NH3-mediated Si–Ge bond hydrolysis in SiH(OH)2–GeH3 (SiGe cluster model) in water, extra explicit waters: 3, etchant: 1 M, mechanism: associative by r²SCAN-D4/SMD//B3LYP-D4 (remark: this method missed its lab check; ωB97M-V's barriers for Ge and SiGe are far above those from measured etch rates) → Gibbs free energy barrier at 25 °C (largest rise from the reactants or any preceding minimum) 44.0 kJ/mol, log10 of the Eyring rate constant per bond (s⁻¹) at 25 °C and 1 M etchant 5.1
F⁻ attack cleaving the Si-O bond of Si(C2H5)(CH3)2-OSiH3, a cluster model of a silylated oxide or low-k film, in water, 3 additional explicit water molecules, 1 M etchant, direct pathway without an adduct, not the lowest path found by r²SCAN-D4/SMD//B3LYP-D4 (remark: this method missed its lab check) → Gibbs free energy barrier at 25 °C (largest rise from the reactants or any preceding minimum) 91.8 kJ/mol
the aqueous cleavage of the Y-O bond of Y(OH)2(H2O)-OSi(OH)3 (a cluster model of a silicate of Y) by F⁻, 3 further explicit waters, etchant at 1 mol/L, an alternative to the lowest path found, a path on which the metal first binds the new group by r²SCAN-D4/SMD//B3LYP-D4 (remark: this method missed its lab check; the vibrations don't confirm a saddle; the metal has fewer neighbors than in many solids, so may react far more easily than its film; the metal may hold too few waters; ωB97M-V's barriers on metals are below measured ones; forms with a further bridge, which can be much lower, were left out) → Gibbs free energy barrier at 25 °C (largest rise from the reactants or any preceding minimum) 29.6 kJ/mol
aqueous cleavage of the Si-N bond of Si(OSi(OH)3)(OH)2-NHSiH3 (a cluster model of nitride with silica on it) by HF with HCl, with 3 extra water molecules treated explicitly, 1 mol L⁻¹ preassembled etchant, via an associative pathway by ωB97M-V/SMD//B3LYP-D4 (remark: this method missed its lab check; ωB97M-V's Si-N barriers are far below those from measured etch rates) → Gibbs free energy barrier at 25 °C (largest rise from the reactants or any preceding minimum) 20.9 kJ/mol, common logarithm of the transition-state theory (TST) rate per bond per second with 1 molar pre-associated etchant at 25 °C 9.1
SiGe oxide etching by acid hydrolysis with H3O⁺(aq) (cluster Ge(OH)F2-OSiH3, Ge-O bond broken), extra explicit waters: 3, etchant: 1 M, mechanism: associative by LC-ωPBE-D3(BJ)/SMD//B3LYP-D4 (remark: this method missed its lab check; probably too high, as the hydronium must stay beside the bond) → Gibbs free energy barrier at 25 °C (largest rise from the reactants or any preceding minimum) 55.9 kJ/mol, log10 of the Eyring rate constant per bond (s⁻¹) at 25 °C and 1 M etchant 3.0
HF2⁻ attack on a GeH2(SiH3)-SiH3 cluster representing SiGe with Ge–Si bond rupture in aqueous medium, direct path (no adduct), 1 extra explicit water, 1 M etchant by ωB97M-V/SMD//B3LYP-D4 (remark: this method missed its lab check; with so few waters the barrier may be far off; ωB97M-V's barriers for Ge and SiGe are far above those from measured etch rates) → Gibbs free energy barrier at 25 °C (largest rise from the reactants or any preceding minimum) 154.4 kJ/mol, log10 of the Eyring rate constant per bond (s⁻¹) at 25 °C and 1 M etchant -14.3, log_10 of the per-bond second-order Eyring rate constant (M⁻¹ s⁻¹) at 25 °C in the dilute limit -14.3
aqueous oxidation of the Si-Si bond of SiH(OH)-SiH2 in the ring SiH(OH)(SiH2)5 (a cluster model of amorphous silicon) by peracetic acid, 3 additional explicit water molecules, 1 M etchant, stepwise oxidation by r²SCAN-D4/SMD//B3LYP-D4 (remark: this method missed its lab check) → Gibbs free energy barrier at 25 °C (largest rise from the reactants or any preceding minimum) 55.2 kJ/mol, log10 of the Eyring rate constant per bond (s⁻¹) at 25 °C and 1 M etchant 3.1
Ge–Si bond oxidation in GeF3-SiH3 (SiGe cluster model) by aqueous H2O2, 3 additional explicit water molecules, 1 M etchant, stepwise oxidation by PBE0-D3(BJ)/SMD//B3LYP-D4 (remark: this method missed its lab check; ωB97M-V's barriers for Ge and SiGe are far above those from measured etch rates) → effective activation Gibbs energy at 25 °C (maximum rise above the lowest preceding minimum, reactants and off-path minima included) 50.4 kJ/mol, log10 of the Eyring rate constant per bond (s⁻¹) at 25 °C and 1 M etchant 4.0